compound	symmetry	system	functional	remark	result
PmHO	R-3m	-	vdW-DF3-opt2	4f levels left out	theoretical E_g^dir 3.47 eV
Li3MnGa4	I4/mmm	(100) slab	r2SCAN meta-GGA	-	workfunction 3.4 eV
TiSn2O4	P4_2/mbc	-	DFT (PBEsol)	-	magnetic moment 0.0 μ_B/atom
In2Ti2O7	Fd-3m	(211) slab	r2SCAN meta-GGA	perhaps lowered by a distortion	surface energy γ 1.0 J m-2
Cr5Ga	Cmmm	-	r2SCAN meta-GGA	-	V/N 13 Å³ per atom
zircon-type ScVO4	I41/amd	-	a search for surface states (r²SCAN)	-	theoretical extent of unoccupied surface states into the band gap 0.00 eV; theoretical extension of filled surface states into the gap from the valence band edge 0.26 eV; theoretical total in-gap energy width of surface states 0.26 eV
TaNb4C4	Cm	-	r2SCAN meta-GGA	-	mass density 9.02 g/cc; energy above the convex hull of competing phases 11 meV atom⁻¹; cohesion energy 7.80 eV/atom; density of states at the Fermi level 0.29 per eV per atom
U4Ir7Ge6	Im-3m	-	r2SCAN meta-GGA	-	G 92 GPa; modulus of elasticity in tension 235 GPa
ScHfSb	I4/mmm	-	r2SCAN meta-GGA	-	weighted surface energy of the Wulff shape 1.17 J m-2; Wulff area ratio A_{hkl}/A_total for the dominant form 43 %; equilibrium crystal shape (ECS) flatness 1.42; elongation of the crystal's equilibrium form 1; Wadell sphericity of the Wulff polyhedron 0.90; formation energy of a 5 nm nanoparticle -0.520 eV/atom
rock-salt aluminium nitride	-	Be_{Al}	r²SCAN, against HSE06's band edges	-	defect acceptor level above the valence band edge 0.30 eV; depth of the deepest CTL from the closest band edge 0.30 eV
RhSn6Ir3S6	R-3	-	r2SCAN meta-GGA	-	enthalpy of formation -0.6 eV/atom
C4P2F12	P-1	-	derived from HSE06, and from the study of self-trapping (r²SCAN+rVV10, with the carrier's self-interaction removed), with any spin-orbit correction	-	theoretical energy gap, corrected for any spin-orbit coupling, minus the depth of the self-trapped hole (STH) state measured from the VBM 4.23 eV